Crystal & Space group & Method & Largest coupling of a longitudinal thickness vibration [%] & Largest longitudinal piezoelectric stress coefficient [C/m²] \\
\hline
monoclinic LiBaCoH$_6$ & No. 8 & r2SCAN & 36.6 & 1.18 \\